Computed values

compound & symmetry & theory & result \\
\hline
KClF6 & #148 & r²SCAN & B0 20 GPa \\
MgIn2GaSn2 & #72 & r²SCAN & interband part of Im ε(ω) at a photon energy of 0.5 eV 110; interband part of Im ε(ω) at a photon energy of 0.75 eV 92; interband part of Im ε(ω) at a photon energy of 1 eV 82; interband part of Im ε(ω) at a photon energy of 1.25 eV 74; interband part of Im ε(ω) at a photon energy of 1.5 eV 53; interband part of Im ε(ω) at a photon energy of 2 eV 31 \\